{"compound": "4H-SiC", "space_group": "P63mc", "system": "Y on Si's site, 4H polytype, quasi-cubic (k) Si site, charge -1", "method": "r2SCAN + T-matrix", "remark": "not checked against measurements; the defect's scattering is probably a little low; a charged defect's resonance can depend on the cell's size", "lowest resonant phonon-scattering frequency, sharp or broad, from the scattering phase shifts [THz]": 4.0}
{"compound": "c-silicon", "system": "substitutional Sn atom, neutral", "method": "HSE06 (partly with r2SCAN force constants) + T-matrix", "remark": "not checked against measurements", "lowest resonant phonon-scattering frequency, sharp or broad, from the scattering phase shifts [THz]": 2.7}
{"compound": "rock-salt magnesia", "system": "Cu atom occupying a Mg lattice site, neutral, 1 unpaired electron", "method": "r2SCAN + T-matrix", "remark": "not checked against measurements; leaves out scattering by the defect's spin or reorientation", "lowest resonant phonon-scattering frequency, sharp or broad, from the scattering phase shifts [THz]": 5.5}
{"compound": "2H-aluminum nitride", "system": "Sb atom occupying an Al lattice site, charge -2", "method": "HSE06 (partly with r2SCAN force constants) + T-matrix", "remark": "not checked against measurements; the defect's scattering is probably a little low; a charged defect's resonance can depend on the cell's size; from a small supercell, whose images affect the defect strongly", "lowest resonant phonon-scattering frequency, sharp or broad, from the scattering phase shifts [THz]": 2.4}